Simulation summary

tetragonal SnO by r2SCAN+D3(BJ) -> crystal density 6.492 g/cm3, mean distance to the closest neighbouring atom 2.221 Å, a-axis lattice constant 3.801 Å, lattice parameter c 4.770 Å, mean bond length between the Sn site and its 4 nearest neighbours 2.221 Å [lab value: density 6.45 g/cm³ (tetragonal, 298 K), a = 3.8, c = 4.82 Å (B10 or B11 type)]